Relaxed structures from a DFT study of N on S's site at the perfect screw dislocation in ZnS (F-43m)

They can include metastable forms and reference structures, such as a clean host or a free molecule. Learned potentials proposed many of the starting structures, and made any amorphous part.

The defect in the dipole's cell (NS287Zn288, net moment 0.8 μB), relaxed in r2SCAN:
576
Lattice="20.1315 -18.6379 1.9058 19.5898 18.6379 -1.9058 0 0 15.2456" pbc="T T T"
Zn 13.937 9.695 -0.688
Zn 27.187 9.739 -0.741
Zn 24.98 6.633 -0.646
S 18.361 8.91 -0.55
S 24.981 8.966 -0.602
S 13.93 12.014 -0.63
S 22.781 5.847 -0.539
Zn 18.36 6.578 -0.536
Zn 20.556 9.705 -0.519
Zn 16.12 12.779 -0.46
S 20.547 12.035 -0.404
Zn 22.739 12.831 -0.434
S 16.051 15.087 -0.178
S 22.689 15.16 -0.205
Zn 18.222 15.894 -0.12
S 1.867 -0.386 0.175
Zn 4.048 0.423 0.222
Zn 37.16 0.344 0.262
Zn 11.921 -2.742 0.4
S 34.98 -0.466 0.36
S 8.467 -0.35 0.413
S 4.029 2.749 0.447
S 29.73 -3.427 0.524
Zn 6.219 3.54 0.619
Zn 32.725 3.427 0.654
S 6.23 5.869 0.665
Zn 29.662 -5.74 0.768
Zn 30.538 0.271 0.786
S 32.714 5.77 0.796
S 30.532 2.628 0.868
Zn 8.438 6.627 0.88
Zn 10.65 9.773 0.932
Zn 28.3 6.601 1.033
Zn 9.796 -5.765 1.129
S 10.656 2.685 1.064
S 12.851 5.791 1.115
S 28.293 8.94 1.136
Zn 10.633 0.357 1.157
S 26.09 5.857 1.245
S 15.052 8.899 1.22
S 7.593 -6.56 1.31
Zn 12.864 3.454 1.266
Zn 26.094 3.526 1.297
Zn 15.052 6.569 1.272
Zn 23.867 9.733 1.32
S 9.81 -3.431 1.363
S 17.286 2.687 1.441
S 19.473 5.815 1.378
Zn 21.67 6.61 1.369
S 21.669 8.942 1.381
Zn 17.249 9.682 1.352
S 17.24 12.006 1.447
S 23.861 12.067 1.45
S 28.347 -0.37 1.5
S 23.899 2.745 1.464
Zn 19.482 3.483 1.489
Zn 19.425 12.8 1.514
Zn 5.284 -2.667 1.637
S 15.133 -0.454 1.57
S 21.751 -0.384 1.74
Zn 17.32 0.356 1.657
Zn 23.937 0.419 1.692
S 19.379 15.125 1.743
Zn 21.56 15.931 1.73
Zn 32.054 -2.902 1.76
S 19.674 -3.508 2.06
Zn 15.26 -2.761 2.075
Zn 21.863 -2.704 2.08
S 5.162 -0.36 2.108
S 38.275 -0.425 2.142
Zn 0.738 0.381 2.104
S 26.306 -3.454 2.216
Zn 19.745 -15.16 2.326
S 17.522 -6.636 2.348
Zn 19.714 -5.836 2.287
S 13.088 -3.556 2.312
Zn 28.498 -2.656 2.261
Zn 33.835 0.293 2.338
Zn 7.333 0.449 2.32
S 17.554 -15.959 2.376
S 19.744 -12.827 2.432
Zn 21.939 -12.029 2.442
S 21.943 -9.696 2.424
Zn 17.526 -8.969 2.45
S 24.137 -6.571 2.353
Zn 15.327 -12.092 2.54
Zn 24.142 -8.904 2.487
Zn 26.342 -5.789 2.457
S 33.831 2.64 2.531
S 7.334 2.768 2.536
S 15.329 -9.757 2.583
Zn 13.109 -5.873 2.555
S 31.683 -0.585 2.577
S 28.578 -9.676 2.673
S 30.806 -6.538 2.7
Zn 31.609 6.572 2.727
Zn 29.42 3.452 2.81
S 9.543 5.823 2.816
Zn 10.905 -8.924 2.868
Zn 9.537 3.488 2.923
S 29.409 5.797 2.907
S 11.738 8.933 2.868
S 10.906 -6.586 2.988
Zn 11.745 6.6 2.99
Zn 32.992 -5.566 3.117
Zn 13.933 9.716 3.091
Zn 27.187 9.737 3.067
S 13.929 12.04 3.117
Zn 6.472 -5.788 3.247
S 11.808 -0.518 3.216
S 13.971 2.658 3.204
S 27.208 2.751 3.189
S 16.162 5.79 3.194
Zn 24.981 6.631 3.163
S 24.982 8.965 3.209
N 32.993 -3.618 3.326
Zn 16.168 3.455 3.325
S 22.782 5.846 3.273
Zn 18.36 6.58 3.276
S 18.36 8.911 3.261
Zn 20.556 9.705 3.294
Zn 8.587 -2.621 3.426
Zn 13.984 0.315 3.425
Zn 27.229 0.428 3.405
S 20.596 2.718 3.408
Zn 22.79 3.515 3.366
S 20.546 12.036 3.407
Zn 16.119 12.79 3.355
Zn 22.739 12.831 3.377
S 6.418 -3.45 3.494
Zn 34.79 -2.901 3.598
S 18.448 -0.414 3.593
S 25.046 -0.365 3.614
Zn 20.636 0.39 3.623
S 16.046 15.109 3.55
S 22.688 15.16 3.605
Zn 18.227 15.897 3.653
Zn 18.558 -2.733 3.942
S 16.377 -3.54 3.999
S 22.99 -3.474 4.013
S 1.869 -0.388 3.982
Zn 4.048 0.422 4.031
Zn 25.187 -2.673 4.081
Zn 37.103 0.305 4.078
S 20.855 -15.927 4.219
S 20.827 -6.601 4.205
Zn 16.412 -5.866 4.25
Zn 23.024 -5.804 4.239
Zn 11.921 -2.742 4.211
S 34.927 -0.522 4.196
S 8.468 -0.349 4.223
Zn 16.436 -15.203 4.308
Zn 23.044 -15.125 4.262
S 23.049 -12.794 4.35
Zn 18.631 -12.068 4.345
Zn 20.832 -8.935 4.323
S 29.712 -3.454 4.317
S 4.027 2.747 4.257
S 16.436 -12.864 4.429
S 18.637 -9.733 4.353
S 25.253 -9.673 4.41
S 14.222 -6.651 4.449
S 27.453 -6.567 4.397
Zn 6.217 3.536 4.43
Zn 25.246 -12.004 4.462
Zn 14.22 -8.981 4.502
Zn 27.46 -8.901 4.55
Zn 32.724 3.438 4.47
S 6.224 5.864 4.476
Zn 29.656 -5.786 4.552
Zn 30.549 0.302 4.631
S 32.715 5.781 4.607
S 12.013 -9.727 4.743
S 30.526 2.657 4.677
Zn 8.432 6.614 4.693
Zn 10.633 9.728 4.747
Zn 28.3 6.604 4.837
Zn 9.796 -5.765 4.939
Zn 32.01 -3.16 4.93
S 10.656 2.685 4.874
S 12.85 5.793 4.923
S 28.293 8.943 4.944
Zn 10.634 0.358 4.968
S 15.044 8.912 5.016
S 7.593 -6.561 5.12
Zn 12.864 3.456 5.075
Zn 26.097 3.525 5.105
S 26.091 5.857 5.054
Zn 15.05 6.578 5.077
Zn 23.869 9.733 5.131
S 9.81 -3.431 5.173
S 19.473 5.816 5.189
Zn 21.671 6.61 5.18
S 21.67 8.943 5.193
Zn 17.245 9.683 5.159
S 28.348 -0.369 5.313
S 17.287 2.688 5.252
S 23.901 2.745 5.274
Zn 19.483 3.484 5.3
S 17.24 12.012 5.253
S 23.861 12.067 5.261
Zn 19.429 12.806 5.322
Zn 5.283 -2.668 5.449
S 15.133 -0.453 5.38
Zn 17.32 0.357 5.468
Zn 23.94 0.42 5.502
S 19.368 15.132 5.541
Zn 21.555 15.932 5.537
S 21.753 -0.383 5.551
S 19.675 -3.506 5.869
Zn 15.261 -2.76 5.886
Zn 21.864 -2.704 5.887
S 5.162 -0.361 5.918
S 38.283 -0.424 5.941
Zn 0.744 0.383 5.907
S 26.338 -3.446 6.024
Zn 19.731 -15.173 6.136
Zn 19.715 -5.835 6.098
S 13.088 -3.555 6.123
Zn 28.546 -2.629 6.106
Zn 33.788 0.317 6.145
Zn 7.333 0.447 6.131
S 17.542 -15.984 6.189
S 19.741 -12.835 6.243
S 21.944 -9.698 6.235
S 17.524 -6.634 6.159
S 24.143 -6.568 6.165
Zn 21.936 -12.033 6.252
Zn 17.528 -8.966 6.26
Zn 24.143 -8.902 6.299
Zn 26.347 -5.779 6.273
S 33.836 2.668 6.346
S 7.333 2.766 6.347
Zn 15.328 -12.087 6.351
S 15.331 -9.752 6.394
Zn 13.109 -5.871 6.366
S 28.562 -9.69 6.486
S 30.766 -6.579 6.524
S 31.644 -0.481 6.452
Zn 31.61 6.582 6.538
Zn 29.415 3.476 6.617
S 9.541 5.818 6.628
Zn 10.906 -8.921 6.678
Zn 9.537 3.483 6.735
S 29.406 5.817 6.716
S 11.738 8.921 6.685
S 10.906 -6.584 6.799
Zn 11.745 6.587 6.804
Zn 32.982 -5.858 6.941
Zn 13.943 9.675 6.917
Zn 27.188 9.738 6.877
S 11.808 -0.517 7.027
S 13.97 2.658 7.014
S 27.209 2.755 6.999
S 16.159 5.793 7.001
Zn 24.983 6.631 6.973
S 24.982 8.965 7.02
S 13.94 12.004 6.963
Zn 6.472 -5.789 7.058
S 32.921 -3.53 7.094
Zn 16.167 3.457 7.134
S 22.783 5.846 7.084
Zn 18.359 6.581 7.086
S 18.358 8.914 7.069
Zn 20.555 9.707 7.103
Zn 8.587 -2.622 7.237
Zn 13.984 0.316 7.236
Zn 27.232 0.43 7.219
S 20.597 2.719 7.219
Zn 22.791 3.515 7.176
S 20.545 12.039 7.216
Zn 16.133 12.781 7.163
Zn 22.739 12.832 7.187
S 6.418 -3.451 7.305
Zn 35.105 -2.766 7.396
S 18.448 -0.413 7.404
S 25.048 -0.363 7.424
Zn 20.637 0.391 7.433
S 16.081 15.103 7.401
S 22.686 15.162 7.413
Zn 18.263 15.902 7.477
S 16.378 -3.538 7.81
S 22.991 -3.474 7.819
Zn 18.56 -2.732 7.753
S 1.869 -0.386 7.79
Zn 4.05 0.422 7.841
Zn 25.187 -2.671 7.876
Zn 37.16 0.348 7.879
S 20.856 -15.925 8.028
S 20.829 -6.6 8.016
Zn 23.026 -5.803 8.049
Zn 11.921 -2.742 8.023
S 34.983 -0.463 7.978
S 8.467 -0.351 8.035
Zn 16.439 -15.192 8.113
Zn 23.045 -15.124 8.071
Zn 20.835 -8.933 8.133
Zn 16.414 -5.863 8.061
S 4.027 2.747 8.068
S 16.44 -12.855 8.239
S 23.049 -12.792 8.161
Zn 18.636 -12.063 8.155
S 18.639 -9.729 8.163
S 25.253 -9.67 8.222
S 27.458 -6.559 8.212
S 29.671 -3.432 8.164
Zn 6.217 3.536 8.241
Zn 25.246 -12.003 8.273
Zn 14.222 -8.977 8.313
S 14.223 -6.647 8.26
Zn 32.728 3.46 8.277
S 6.224 5.864 8.287
Zn 27.458 -8.895 8.364
Zn 29.663 -5.765 8.388
Zn 30.544 0.403 8.365
S 32.719 5.799 8.42
S 30.516 2.728 8.507
Zn 8.432 6.614 8.504
S 12.015 -9.718 8.554
Zn 10.633 9.724 8.562
S 10.655 2.683 8.686
S 12.851 5.788 8.737
Zn 28.3 6.61 8.652
Zn 9.796 -5.764 8.751
Zn 10.633 0.355 8.78
S 15.051 8.896 8.839
S 28.294 8.948 8.757
S 7.594 -6.56 8.931
Zn 12.864 3.451 8.888
Zn 26.097 3.528 8.914
S 26.092 5.86 8.866
Zn 15.053 6.565 8.893
Zn 23.868 9.733 8.942
S 9.809 -3.431 8.985
S 19.473 5.817 8.999
Zn 21.671 6.611 8.991
S 21.669 8.944 9.003
Zn 17.249 9.679 8.974
Zn 31.776 -2.701 9.052
S 28.36 -0.335 9.136
S 17.286 2.69 9.063
S 23.901 2.746 9.085
Zn 19.482 3.485 9.111
S 17.242 12.008 9.067
S 23.859 12.068 9.072
Zn 19.432 12.804 9.136
S 15.133 -0.452 9.192
Zn 5.282 -2.668 9.259
Zn 17.32 0.359 9.278
Zn 23.938 0.42 9.312
S 21.752 -0.383 9.361
S 19.382 15.13 9.363
Zn 21.567 15.934 9.352
S 19.676 -3.505 9.679
Zn 15.261 -2.759 9.697
Zn 21.866 -2.703 9.696
S 5.162 -0.361 9.73
Zn 0.758 0.388 9.72
S 26.299 -3.446 9.841
S 38.296 -0.418 9.753
Zn 19.747 -15.158 9.948
Zn 19.716 -5.834 9.908
S 13.089 -3.553 9.934
Zn 28.471 -2.606 9.926
Zn 33.835 0.31 9.929
Zn 7.333 0.447 9.942
S 17.557 -15.956 9.999
S 21.945 -9.694 10.047
S 17.525 -6.631 9.97
S 24.141 -6.567 9.977
S 19.746 -12.824 10.054
Zn 21.941 -12.027 10.064
Zn 17.531 -8.963 10.071
Zn 24.143 -8.901 10.112
Zn 26.345 -5.782 10.088
S 33.834 2.657 10.148
Zn 15.333 -12.079 10.161
S 15.334 -9.746 10.205
Zn 13.11 -5.87 10.178
S 31.66 -0.503 10.157
S 7.333 2.766 10.158
S 28.562 -9.69 10.297
S 30.764 -6.582 10.34
Zn 29.401 3.496 10.448
S 9.541 5.817 10.439
Zn 31.611 6.586 10.353
Zn 10.907 -8.919 10.491
Zn 9.537 3.483 10.547
S 29.404 5.83 10.539
S 11.739 8.919 10.497
S 10.907 -6.582 10.611
Zn 11.745 6.586 10.616
Zn 13.944 9.672 10.735
Zn 27.188 9.738 10.692
Zn 32.963 -5.849 10.765
S 11.807 -0.517 10.839
S 13.97 2.657 10.827
S 27.201 2.766 10.818
S 16.16 5.79 10.819
Zn 24.983 6.632 10.785
S 24.982 8.966 10.831
S 13.942 11.999 10.774
Zn 6.472 -5.789 10.87
Zn 16.167 3.455 10.948
S 22.783 5.846 10.894
Zn 18.36 6.579 10.898
S 18.359 8.911 10.883
Zn 20.555 9.706 10.916
S 32.929 -3.534 10.986
Zn 8.585 -2.622 11.05
Zn 13.984 0.315 11.048
Zn 27.22 0.442 11.032
S 20.597 2.719 11.03
Zn 22.792 3.515 10.987
S 20.545 12.038 11.031
Zn 16.133 12.776 10.981
Zn 22.739 12.832 11
S 6.415 -3.451 11.117
Zn 35.104 -2.759 11.242
S 18.448 -0.413 11.215
S 25.041 -0.359 11.238
Zn 20.636 0.39 11.244
S 16.093 15.099 11.222
S 22.685 15.162 11.232
Zn 18.271 15.902 11.298
S 16.378 -3.538 11.621
S 22.981 -3.474 11.634
Zn 18.56 -2.732 11.563
S 1.873 -0.385 11.605
Zn 25.173 -2.666 11.703
Zn 4.053 0.424 11.654
Zn 37.171 0.351 11.691
S 20.862 -15.921 11.84
S 20.827 -6.6 11.827
Zn 11.921 -2.742 11.834
S 34.988 -0.457 11.784
S 8.466 -0.35 11.847
Zn 16.439 -15.191 11.925
Zn 23.051 -15.121 11.884
Zn 20.834 -8.932 11.946
Zn 16.414 -5.863 11.872
Zn 23.023 -5.804 11.861
S 4.029 2.749 11.88
S 23.051 -12.79 11.973
Zn 18.635 -12.062 11.967
S 18.639 -9.728 11.975
S 25.253 -9.67 12.034
S 27.458 -6.559 12.024
S 29.673 -3.431 11.976
S 16.439 -12.855 12.051
Zn 25.248 -12.001 12.085
Zn 14.223 -8.975 12.125
S 14.223 -6.646 12.072
Zn 32.727 3.442 12.085
Zn 6.219 3.537 12.053
S 6.225 5.865 12.099
Zn 27.459 -8.894 12.177
Zn 29.664 -5.76 12.207
Zn 30.499 0.346 12.197
S 32.716 5.783 12.23
S 30.521 2.678 12.301
Zn 8.433 6.615 12.316
S 12.015 -9.715 12.368
Zn 10.633 9.729 12.373
S 10.655 2.684 12.498
Zn 28.299 6.61 12.476
Zn 9.796 -5.764 12.563
Zn 10.633 0.356 12.592
S 12.85 5.789 12.551
S 28.293 8.947 12.574
S 7.594 -6.561 12.743
Zn 12.864 3.453 12.7
Zn 26.092 3.533 12.734
S 26.089 5.863 12.681
Zn 15.051 6.57 12.709
S 15.047 8.902 12.661
S 9.809 -3.431 12.797
S 19.473 5.815 12.811
Zn 21.671 6.61 12.802
S 21.67 8.942 12.814
Zn 17.247 9.677 12.788
Zn 23.869 9.733 12.753
S 28.34 -0.375 12.938
S 17.287 2.687 12.875
S 23.898 2.747 12.9
Zn 19.483 3.483 12.923
S 17.242 12.003 12.881
S 23.861 12.067 12.883
Zn 31.783 -2.749 12.953
S 15.133 -0.454 13.004
Zn 19.428 12.805 12.951
Zn 5.281 -2.667 13.074
Zn 17.32 0.356 13.09
Zn 23.935 0.422 13.128
S 21.75 -0.383 13.174
S 19.369 15.13 13.192
Zn 21.554 15.932 13.171
S 19.672 -3.507 13.492
Zn 15.261 -2.76 13.509
Zn 21.86 -2.703 13.511
S 5.161 -0.36 13.544
Zn 0.757 0.388 13.535
S 38.294 -0.418 13.567
Zn 19.714 -5.835 13.72
S 13.088 -3.554 13.746
S 26.298 -3.45 13.653
Zn 33.844 0.304 13.745
S 17.557 -15.955 13.809
Zn 19.749 -15.157 13.759
S 17.523 -6.634 13.782
S 24.137 -6.57 13.788
Zn 28.496 -2.664 13.786
Zn 7.332 0.448 13.756
S 19.746 -12.824 13.866
Zn 21.941 -12.028 13.876
S 21.945 -9.694 13.859
Zn 17.528 -8.965 13.883
Zn 24.143 -8.902 13.924
Zn 26.341 -5.785 13.9
Zn 15.329 -12.085 13.972
S 15.331 -9.751 14.017
Zn 13.109 -5.871 13.99
S 31.672 -0.527 13.957
S 33.833 2.649 13.959
S 7.333 2.767 13.971
S 28.563 -9.69 14.108
S 30.769 -6.582 14.151
Zn 31.61 6.573 14.164
Zn 10.906 -8.92 14.305
Zn 29.417 3.457 14.26
S 9.542 5.82 14.251
S 29.409 5.8 14.348
S 11.739 8.925 14.308
S 10.906 -6.583 14.424
Zn 9.537 3.486 14.359
Zn 11.745 6.593 14.429
Zn 32.979 -5.869 14.591
S 13.97 2.657 14.639
S 27.205 2.756 14.627
S 16.161 5.789 14.629
Zn 6.472 -5.789 14.681
S 11.808 -0.518 14.651
Zn 27.225 0.433 14.837
S 20.596 2.718 14.843
Zn 16.168 3.454 14.759
Zn 22.789 3.515 14.801
S 32.946 -3.561 14.863
S 6.418 -3.451 14.928
Zn 8.587 -2.622 14.86
Zn 13.984 0.315 14.86
S 18.447 -0.414 15.027
S 25.043 -0.363 15.05
Zn 35.119 -2.779 15.068
Zn 20.635 0.39 15.058
S 16.377 -3.54 15.434
S 22.979 -3.476 15.446
Zn 18.558 -2.734 15.377
Zn 25.171 -2.673 15.513
S 20.825 -6.601 15.639
S 20.861 -15.921 15.652
Zn 16.439 -15.195 15.738
Zn 23.051 -15.121 15.696
Zn 16.413 -5.866 15.684
Zn 23.021 -5.805 15.673
S 23.051 -12.79 15.784
Zn 18.633 -12.065 15.779
S 18.636 -9.73 15.786
S 25.256 -9.67 15.845
Zn 20.832 -8.934 15.757
S 27.459 -6.56 15.831
S 16.437 -12.858 15.862
Zn 25.249 -12.001 15.897
Zn 14.221 -8.981 15.937
S 14.222 -6.651 15.884
Zn 27.462 -8.892 15.989
S 12.014 -9.727 16.179
